Within DFT (PBE), the (001) face of orthorhombic Mg2ZnO3 (Immm) (13.6 Å thin film) is found to have a CBM depth below vacuum of 2.9 eV.

Within DFT (PBEsol), N(O) (5-fold site) in tetragonal Sr2CuTeO6 (I4/m) (x_N = 3.33%) (remark: doubtful: the moment doesn't fit the electron count, so bands are partly filled on this k-mesh) is found to have a total spin moment m_s of the cell of 5.77 μB and a maximum local spin moment of 0.660 μB.

Within PET-MAD-S 1.6 (machine-learned potential), Mg2CdAg3 (P-3m1) is found to have an E_form of -0.2 eV atom⁻¹.

Within DFT-LDA, WC-type MoN (P-6m2) is found to have a density of electronic states g(E) within roughly 0.2 eV on either side of the Fermi level of 0.528 states/eV per atom and a ⟨v_F⟩ of 6.439 10⁵ m/s.

Experiment gives undoped SiO2 (phase not stated) a band gap of 9.0 eV (indirect). V(Si)⁰ (site 1 of 2) in triclinic SiO2 (P-1) (36-site supercell) was studied in HSE06@PBE, where its computed largest energy gap near the Fermi level equals 3.889 eV, its computed energy of the lowest unoccupied state relative to the highest occupied state equals 2.127 eV and its total spin moment m_s of the cell equals 4 μB.

Within SevenNet-0 (machine-learned potential), the (11-20) surface of AgCuCl2 (P3m1) (7.9 Å film) is found to have a surface formation energy of 0.0 J m⁻².

Within DFT (PBE), Bi(Cd) (site 2 of 2) in monoclinic CdAlGaS4 (P2) (substituted fraction x = 1/4) is found to have a length of lattice vector a of 5.829 Å, a unit cell dimension b of 9.991 Å, a unit cell dimension c of 5.827 Å, a mean distance between the dopant and its 4 nearest neighbours of 2.760 Å and a relative change in mean atomic volume of 3.530 %.

Within PET-OMat-S (machine-learned potential), a neutral La vacancy in Ca3La3Pb2 (R-3m) (32-atom cell, from the pure elements) is found to have a defect formation enthalpy ΔH_f of 0.9 eV.

Within DFT (PBE), In (R-3m) is found to have a density of electronic states g(E) within roughly 0.4 eV on either side of the Fermi level of 0.465 states/eV per atom.

In the lab, AlAs (F-43m) shows a band gap of 2.16 eV (approximate). zinc-blende AlAs (F-43m) was studied in HSEsol, where its computed band gap equals 2.1 eV.

A free-standing 2D crystal of P-AuBr (2 layers thick) was studied in DFT-LDA, where its conduction-band effective mass equals 0.92 m_e.

A neutral Br-on-S antisite (6-fold site) in Mo2SBr2 (Cmcm) (30-atom cell, from the pure elements) was studied in rVV10, where its defect formation enthalpy ΔH_f equals 2.8 eV.

tetragonal Hf2GeSiO8 (I-4) was studied in MACE-MPA-0 (machine-learned potential), where its Voigt–Reuss–Hill shear modulus equals 96.47 GPa, its Young's modulus (Voigt–Reuss–Hill average) equals 252.9 GPa, its stiffness matrix element C11 equals 411.2 GPa, its stiffness matrix element C12 equals 168.2 GPa, its stiffness matrix element C13 equals 140.1 GPa and its stiffness matrix element C33 equals 312.0 GPa.

A sheet of BiSb3Te6 (Pm) (1 layer) was studied in PBE+D3(BJ), where its CBM depth below vacuum equals 4.2 eV.

V(Ga)⁰ (next to 6 La and 3 Mg) in trigonal MgLaGa (P31m) (relative to the pure elements, supercell of 27 atoms) was studied in DFT (PBEsol), where its defect formation enthalpy ΔH_f equals 2.3 eV.

Within DFT (PBE), N(i)⁰ in modified-fluorite RuO2 (24-site supercell) is found to have a density of electronic states g(E) within roughly 0.4 eV on either side of the Fermi level of 0.491 states/eV per atom.

Within DFT (PBE), a (010)-oriented slab of BeNi3Al2 (approximately 12 Å thick, {110} in cubic notation, with indium replacing the outermost aluminum) is found to have an electron work function of 3.9 eV.

Within DFT-LDA, V(In)⁰ (next to 4 As) in trigonal In3NAs2 (P3m1) (24-site supercell) is found to have a density of electronic states g(E) within roughly 0.4 eV on either side of the Fermi level of 0.291 states/eV per atom.

Measurements on Pd (Fm-3m) find a work function of 4.99 eV (Richardson value, thermionic emission). Within DFT (r2SCAN), the (10-10) face of hexagonal close-packed Pd (7.1 Å thin film) is found to have an electron work function of 5.2 eV.

Within DFT (PBEsol), the (001) face of cubic MgAl (Fd-3m) (10.6 Å thin film) is found to have a surface formation energy of 0.9 J m⁻².

The (0001) face of β-Si3N4 (4.4 Å thin film) was studied in PBE+D3, where its ionization energy equals 5.8 eV.

Within DFT (PBEsol), V(O)⁰ in tetragonal Bi2O2Se (I4/mmm) (relative to the pure elements, supercell of 25 atoms) (remark: doubtful: it includes the strain energy of another functional's geometry) is found to have a defect formation enthalpy ΔH_f of 3.3 eV.

A free-standing 2D crystal of ordered Mo0.25W0.75Se2 was studied in WC, where its CBM depth below vacuum equals 3.7 eV.

A free-standing 2D crystal of TaNbSn4Se12 was studied in PBE+rVV10L, where its electron work function equals 5.4 eV.